Q: What does MS0 give for Ag2CdGeTe2Se2 [C2]?
A: The excess enthalpy over a mechanical mixture of I-42m Ag2CdGeTe4 and I-42m Ag2CdGeSe4 is 6.552 meV/atom.